| Formula | Symmetry | Theory | Result |
|---|---|---|---|
| LiMg<sub>6</sub>CrV<sub>6</sub>O<sub>14</sub> | No. 148 | r2SCAN+U | density 4.57 g/cm³; energy above competing phases 37 meV/atom |
| WBeC | No. 62 | DFT-r2SCAN | shear modulus 150 GPa; Young's modulus 385 GPa |